Computed values

r2SCAN+rVV10+SOC gives a neutral Vac_Au center (site 3 of 3) in Y2Au4ZnGa3 (P-4m2) (30-atom supercell, elemental reference states) (remark: doubtful: it includes the strain energy of another functional's geometry) an E_form of 1.77 eV.
DFT-PBEsol predicts that a neutral Vac_In center (site 1 of 6) in In6AlAs4Sb3 (R3m) (42-atom supercell, elemental reference states) (remark: doubtful: it relaxed to a cell whose proportions differ from the given one's by over 8%) has an E_form of 1.81 eV.
GAM predicts that a neutral C_i center in MoCo2Al (P4/mmm) (32-atom supercell, elemental reference states) (remark: doubtful: it includes the strain energy of another functional's geometry) has an E_form of 1.47 eV.
SevenNet-l3i5 (machine-learned potential) predicts that a neutral Vac_Zn center (site 1 of 2) in Ca5AuZn4 (P4/mmm) (40-atom supercell, elemental reference states) has an E_form of 0.43 eV.
PET-OMat-S+D3(BJ) (machine-learned potential) gives a neutral Vac_Na center (site 1 of 2) in Na2SrSnI6 (R3) (40-atom supercell, elemental reference states) an E_form of 2.44 eV.
PET-OMat-S (machine-learned potential) predicts that a neutral Nb_Ta center (8-fold site) in ordered Ta1.5Nb0.5Mo (P4/mmm) (24-atom supercell, elemental reference states) has an E_form of 0.17 eV.
DFT (LDA) predicts that a neutral Sr_i center in Sr4YSe5 (I4/m) (30-atom supercell, elemental reference states) (remark: doubtful: it includes the strain energy of another functional's geometry) has an E_form of 3.39 eV.
MACE-MPA-0 (machine-learned potential) gives a neutral In_Ga center in In3GaP2Sb2 (R3m) (32-atom supercell, elemental reference states) an E_form of 0.33 eV.